First-principles data

TiN(111), with a full layer of O in the places of the next N, and H on one O in three versus amorphous Si3N4 with 4.3 NH2 and 4.3 NH per nm², initial uptake of bis(acetylacetonato)dioxomolybdenum with no inhibitor, precursor partial pressure 10 Pa; transition-state theory on optB88-vdW//r2SCAN+rVV10 (no better than guessing on published processes) (remark: r2SCAN+rVV10 missed its lab check on sticking probabilities; first steps on ideal surfaces, not a film's selectivity; one patch of a glass that a learned potential made; the slab has a lower form; this approach missed its lab check on selectivity; uptake on Si3N4 may be too low; uptake on oxidised TiN may be too low); log₁₀ of the uptake selectivity ratio, oxidized TiN over Si3N4, at 150 °C: 0.1; log₁₀ of the uptake selectivity ratio, oxidized TiN over Si3N4, at 350 °C: -4.4